crystal  case  theory  remark  E$_{B}$(Si 2p) − ⟨E$_{B}$⟩(Si 2p inside defect-free 4H-SiC) [eV]
4H-SiC(1-100)/SiO$_{2}$ interface structure  Si atom (bonded to 1 H at 1.74 Å and 4 C at 1.89 to 1.95 Å; bonded to the added H; 4.7 Å into the 4H-SiC from the interface) at interstitial H (charge -1; 5.5 Å into the 4H-SiC from the interface) in a stack  HSE06 ΔSCF  atoms' shifts narrowly missed their lab check; one small model of the interface; the frozen core made Si's shifts 12% too large in test molecules  -0.66